According to DFT-r2SCAN, HfTa2 (space group I4/mmm) has a magnetic moment of 0.0 μB per atom.